{"compound": "(001) Bi5Se8 surface", "space_group": "F-43m, no. 216", "system": "6.0-Å-thick slab", "method": "HSE06", "remark": "doubtful: it includes the strain energy of another functional's geometry", "E_surf [J/m^2]": 0.12}
{"compound": "(11-20) HfNbTa surface", "space_group": "P3m1, no. 156", "system": "11.7-Å-thick slab", "method": "r2SCAN+SOC", "remark": "doubtful: it includes the strain energy of another functional's geometry", "E_surf [J/m^2]": 2.21}
{"compound": "(11-20) FeV2 surface", "space_group": "P-3m1, no. 164", "system": "8.1-Å-thick slab", "method": "PET-OMat-S (machine-learned potential)", "E_surf [J/m^2]": 2.72}
{"compound": "(11-20) Ni3Ru5 surface", "space_group": "P-6m2, no. 187", "system": "6.6-Å-thick slab", "method": "PBEsol", "E_surf [J/m^2]": 3.23}
{"compound": "(001) Mo3Nb2Ta surface", "space_group": "Pmma, no. 51", "system": "9.6-Å-thick slab", "method": "LDA", "remark": "doubtful: it includes the strain energy of another functional's geometry", "E_surf [J/m^2]": 3.84}
{"compound": "(100) NNbO3Zr surface", "space_group": "P2_1, no. 4", "system": "5.0-Å-thick slab", "method": "MACE-MPA-0 (machine-learned potential)", "E_surf [J/m^2]": 1.11}
{"compound": "(001) Au2PRbSe4 surface", "space_group": "I222, no. 23", "system": "13.1-Å-thick slab", "method": "PET-MAD-S 1.6 (machine-learned potential)", "E_surf [J/m^2]": 0.15}
{"compound": "(001) InSn surface", "space_group": "Pmmn, no. 59", "system": "20.1-Å-thick slab", "method": "r2SCAN+SOC", "E_surf [J/m^2]": 0.35}
{"compound": "MgPt5Al2", "space_group": "I4/mmm", "system": "(100) surface, 10.0 Å film", "method": "r2SCAN+D3(BJ)-ATM", "remark": "doubtful: it includes the strain energy of another functional's geometry", "E_surf [J/m^2]": 2.04}
{"compound": "(11-20) AgO2Tl surface", "space_group": "R-3m, no. 166", "system": "12.0-Å-thick slab", "method": "LDA", "remark": "doubtful: it includes the strain energy of another functional's geometry", "E_surf [J/m^2]": 0.71}
{"compound": "(101) Sr4Zn surface", "space_group": "I4/m, no. 87", "system": "7.5-Å-thick slab", "method": "PBEsol", "E_surf [J/m^2]": 0.53}
{"compound": "(001) Ge6NbTi2 surface", "space_group": "C222, no. 21", "system": "20.2-Å-thick slab", "method": "PET-OMAD-S (machine-learned potential)", "E_surf [J/m^2]": 1.56}
{"compound": "AuGaTe3", "space_group": "P-1", "system": "(001) surface, 12.5 Å film", "method": "PET-OMat-S (machine-learned potential)", "E_surf [J/m^2]": 0.22}
{"compound": "(010) I5Na4Tl surface", "space_group": "Immm, no. 71", "system": "13.2-Å-thick slab", "method": "PBEsol+D3", "remark": "doubtful: it includes the strain energy of another functional's geometry", "E_surf [J/m^2]": 0.21}
{"compound": "(11-20) KLuO2 surface", "space_group": "P6_3/mmc, no. 194", "system": "8.4-Å-thick slab", "method": "PBEsol", "E_surf [J/m^2]": 1.15}
{"compound": "(110) KLiO surface", "space_group": "Cmce, no. 64", "system": "12.8-Å-thick slab", "method": "PBEsol", "E_surf [J/m^2]": 0.46}
{"compound": "InAlSe2", "space_group": "C2/c", "system": "(010) surface, 12.1 Å film", "method": "MACE-MPA-0 (machine-learned potential)", "E_surf [J/m^2]": 0.17}
{"compound": "KBaSb", "space_group": "F-43m", "system": "(110) surface, 11.5 Å film", "method": "LDA", "remark": "doubtful: it includes the strain energy of another functional's geometry", "E_surf [J/m^2]": 0.39}
{"compound": "(100) In3Zr surface", "space_group": "I4/mmm, no. 139", "system": "10.6-Å-thick slab", "method": "LDA", "remark": "doubtful: it includes the strain energy of another functional's geometry", "E_surf [J/m^2]": 1.40}
{"compound": "(110) AlMoN3Zr surface", "space_group": "I4mm, no. 107", "system": "4.3-Å-thick slab", "method": "LDA", "E_surf [J/m^2]": 1.56}
{"compound": "(111) CHf2Ru6 surface", "space_group": "Fm-3m, no. 225", "system": "18.3-Å-thick slab", "method": "PET-OMat-S (machine-learned potential)", "E_surf [J/m^2]": 2.22}
{"compound": "(11-20) BeNaP surface", "space_group": "P6_3/mmc, no. 194", "system": "5.5-Å-thick slab", "method": "r2SCAN", "E_surf [J/m^2]": 1.05}
{"compound": "(001) Ca2IrSr surface", "space_group": "Cmcm, no. 63", "system": "4.6-Å-thick slab", "method": "HSE06", "remark": "doubtful: it includes the strain energy of another functional's geometry", "E_surf [J/m^2]": 0.49}
{"compound": "(100) Ag4Al3 surface", "space_group": "C2/m, no. 12", "system": "11.0-Å-thick slab", "method": "PBEsol", "E_surf [J/m^2]": 1.17}
{"compound": "(101) Ge3NbTi4 surface", "space_group": "I4/mcm, no. 140", "system": "11.3-Å-thick slab", "method": "PBEsol", "E_surf [J/m^2]": 1.99}
{"compound": "(11-20) Ge2MoW surface", "space_group": "P-6m2, no. 187", "system": "7.9-Å-thick slab", "method": "r2SCAN+SOC", "remark": "doubtful: it includes the strain energy of another functional's geometry", "E_surf [J/m^2]": 2.15}
{"compound": "(101) AsAuZr4 surface", "space_group": "P4/mcc, no. 124", "system": "8.4-Å-thick slab", "method": "HSE12s+SOC", "remark": "doubtful: it includes the strain energy of another functional's geometry", "E_surf [J/m^2]": 1.68}
{"compound": "(100) AsRuSe surface", "space_group": "P2_1, no. 4", "system": "11.2-Å-thick slab", "method": "LDA", "remark": "doubtful: it includes the strain energy of another functional's geometry", "E_surf [J/m^2]": 1.14}
{"compound": "NiTi2O5", "space_group": "Cmcm", "system": "(001) surface, 4.9 Å film", "method": "SevenNet-l3i5 (machine-learned potential)", "E_surf [J/m^2]": 1.17}
{"compound": "WRhNi6", "space_group": "I4/mmm", "system": "(100) surface, 9.1 Å film", "method": "PBEsol", "E_surf [J/m^2]": 2.76}
{"compound": "(100) CoP2SrV surface", "space_group": "I-4m2, no. 119", "system": "5.7-Å-thick slab", "method": "r2SCAN", "remark": "doubtful: it includes the strain energy of another functional's geometry", "E_surf [J/m^2]": 1.53}
{"compound": "(010) Ag2GeSSe2 surface", "space_group": "Cmc2_1, no. 36", "system": "3.6-Å-thick slab", "method": "HSE06", "E_surf [J/m^2]": 0.17}